According to harmonic transition-state theory on RPBE//rev-vdW-DF2, the elementary step MoOCl<sub>4</sub>* → MoCl<sub>4</sub>* + O* on the Si termination of Mo<sub>3</sub>Si(110) at 7.4 nm⁻² Cl precoverage (cell cross-section 1.35 nm^2) (remark: the layer rearranges into a higher form than its reference, and a lower one may exist; any barrier to entering the layer is left out; may be too fast, as any rise to the separated fragments isn't counted) has a log₁₀ of the reaction probability per gas-surface collision at 300 °C, without blocking by the layer of -35.2.

At the BEEF-vdW on rev-vdW-DF2 geometries level, an ordered monolayer of the amine C8H19N (R-NH2 → RNH2*, R = octyl) on clean rhenium (0001) surface (2-molecule cell, 4.36 molecules/nm²) (remark: not checked against measurements) shows a reaction energy per molecule relative to the uncoated surface and gas-phase molecules (negative = favorable) of -1.04 eV and a φ (uncoated substrate) of 5.23 eV.

At the ωB97X-D3(BJ) level, the gas-phase reaction Ir(hfac)(CO)<sub>2</sub> + N<sub>2</sub>H<sub>4</sub> → Ir(NH<sub>2</sub>NH)(CO)<sub>2</sub> + Hhfac (Hhfac: hexafluoroacetylacetone (enol), hfac: hexafluoroacetylacetonate) shows a ΔS of reaction at 1 bar and 298 K of 28.8 J/(mol K) and a zero-point energy correction to the reaction enthalpy of 1.2 kJ/mol.

According to r2SCAN, sphalerite-type AlN with Sr and Sn occupying 12.5% and 12.5% of the cation sublattice, respectively (fully relaxed, single Al<sub>36</sub>Sr<sub>6</sub>Sn<sub>6</sub>N<sub>48</sub> SQS) (remark: not checked against measurements) has a lattice parameter a of 4.581 Å.

At the PBEsol ΔSCF on r2SCAN+rVV10 geometries level, an O atom (bonded to C, and to Hf of the surface) of intact adsorbed HCOOH on chlorinated monoclinic HfO2(-111), with 2.3 terminal Cl and 6.9 bridging Cl per nm² (coverage 0.76 per nm²) (remark: not checked against measurements) shows an O 1s XPS chemical shift referenced to the O atom bonded to C in the free HCOOH molecule of -0.01 eV.

According to r2SCAN on HSE06 geometries, a Hf atom occupying an Al lattice site in wurtzite AlN (charge 0, spin 1/2, about Cs symmetry, nucleus: N with 3 Al at 1.87 to 1.90 Å and 1 Hf at 2.12 Å, 2.12 Å from the atom with the most spin) has a ¹⁴N quadrupole coupling constant e²qQ/h of -0.80 MHz and a local spin population from Voronoi analysis of 0.036 electrons.

At the r2SCAN level, a hydroxyl's O at interstitial H (charge -1; with two electrons trapped on metals) in amorphous InGaZnO4 (cooled at 3 K/ps) (remark: such values missed their lab check; a learned potential made the glass; some sites may ionize in a larger cell; some sites aren't minima in HSE06; most sites include a lasting rearrangement of the glass; most sites are probably less stable than at charge +1) shows a mean absolute ¹⁷O NQCC (C_Q) for the 4 sites with a first coordination shell of 1 In and 1 Zn of 5.87 MHz.

At the RPBE on r2SCAN+rVV10 geometries level, a ferroelectric Pca2_1 HfO<sub>2</sub>(111) film sandwiched between Ru(0001) electrodes under short-circuit conditions (6 cation planes thick, hcp Ru strained to fit the film, abrupt single-domain model, polarization counted from cubic fluorite, with 1 O removed for each outermost cation at its top interface, polarized toward the top interface) (remark: the same calculation in HSE06 missed its lab check) shows an electron barrier Φ<sub>e</sub> at the interface with negative bound polarization charge of 1.83 eV, an electron barrier height for polarization directed toward the interface of 1.49 eV, a depth of the valence-band maximum below the electrode Fermi level (P away from the interface) of 2.68 eV and a φ<sub>Bp</sub> at the interface where P points from the film into the electrode of 3.01 eV.